First-principles data

Task: estimate the Stillinger-Weber (force field) result for HgCd₄S₃Se₂ (space group Imm2).
Answer: polycrystalline shear modulus in the Voigt-Reuss-Hill approximation 33.46 GPa, aggregate Young's modulus Y (VRH) 84.46 GPa, Voigt-Reuss-Hill Poisson ratio ν_VRH 0.262, longitudinal sound velocity v_l (polycrystalline) 4.240 km s⁻¹, polycrystalline transverse sound velocity 2.407 km s⁻¹ and elastic-constant Debye temperature T_D 268.9 K

Q: What does HSE06 give for AuAsO₄ (space group C2/c)?
A: The volume is 16.0 Å3/atom.

Task: estimate the PET-MAD-S 1.6 (machine-learned potential) result for Ga4AlP2As3 (space group Imm2).
Answer: volume 21.8 Å3/atom

Task: estimate the r2SCAN result for Hg₂Zn₅S₇ (space group R3m).
Answer: formation energy per atom -0.75 eV/atom

Task: estimate the rVV10 result for Pd2Se3 (space group R-3m) (on the lattice of Pd2Te3).
Answer: electronic density of states near the Fermi level (within about 0.2 eV) 0.725 states/eV per atom, elastic stiffness coefficient c11 23.82 GPa, elastic stiffness coefficient c12 -2.52 GPa, elastic stiffness coefficient c13 -20.72 GPa, elastic stiffness coefficient c33 -19.64 GPa and elastic stiffness coefficient c44 0.58 GPa

Task: estimate the HSE06 result for Cu₂HPSe₄ (space group P1).
Answer: calculated minimum vertical band gap 1.367 eV

Q: What does PBEsol give for 8H-zinc sulfide (space group P6₃mc) (-2.4% isotropic strain within the (112̄0) plane)?
A: The calculated minimum vertical band gap is 2.147 eV.
Experimentally, unstrained ZnS (8H, P63mc) has a band gap of 3.83 eV.

Q: What does PBEsol give for thortveitite-type indium disilicate (-4.5% biaxial (010) strain at constant perpendicular cell length)?
A: The energy relative to the unstrained structure is 65.72 meV per atom and the avg. in-plane stress (+ = tension) is -20.70 GPa.

Q: What does PBEsol give for RhPtCuAl₃ (space group Pmm2)?
A: The formation energy per atom is -0.26 eV/atom.

Task: estimate the LDA result for AlB2 (space group P6/mmm) (on the lattice of MgB2).
Answer: lowest q = 0 optical phonon frequency ν_opt (minus sign if imaginary) 208.0 1/cm

Task: estimate the PBEsol result for Mg2Mn2S3Te (space group R3m) (on the lattice of Mg2Hg2S3Te).
Answer: largest atomic spin magnetic moment 4.379 μB

Task: estimate the rev-vdW-DF2 result for In₃B₃N₄As₂ (space group Amm2).
Answer: 193 nm refractive index 1.481 and 193 nm extinction coefficient 1.777